Calculated properties

| crystal | space group | system | functional | remark | κ_lat at room temperature with boundary scattering (L = 20 nm) [W m-1 K-1] | κ_lat at room temperature with boundary scattering (L = 100 nm) [W m-1 K-1] | κ_lat at room temperature with boundary scattering (L = 1000 nm) [W m-1 K-1] |
|---|---|---|---|---|---|---|---|
| 3C-SiC | F-43m | I on C's site, charge +1, no free-carrier scattering, 1e20 defects/cm³ | HSE06 (partly with r2SCAN force constants) + T-matrix and Boltzmann transport | the same calculation in r2SCAN missed its lab check on dopants that give free carriers; the defect's scattering is probably a little low; may not be converged in the phonon mesh; from a small supercell, whose images affect the defect strongly | 29.7 | 63.5 | 97.4 |